Simulation summary

[r²SCAN+rVV10] Cl6 Cs2 Se1 (Fm-3m): highest lattice vibrational frequency = 309 cm⁻¹, highest long-wavelength LO phonon frequency ω_LO = 309 cm⁻¹, ⟨ω_ph⟩ = 134 cm⁻¹, Θ_D from the first moment of the phonon DOS = 257 K, maximum phonon gap = 65 cm⁻¹, zero-point energy correction = 25.0 meV atom⁻¹